We ran phonons at Γ and the response to a field (r2SCAN+rVV10) on rhombohedral InBi3S6 (R3m) and found that its low-frequency dielectric constant used as input to AMSET is 44.2 and its effective polar-optical-phonon (POP) energy is 31 meV.
We ran phonons at Γ and the response to a field (r2SCAN+rVV10) on tetragonal Cd2SiS4 (I-4) (temperature: 600, bands: hse06, carriers: holes, doping: 19) and found that its low-frequency dielectric constant used as input to AMSET is 8.8 and its effective polar-optical-phonon (POP) energy is 31 meV.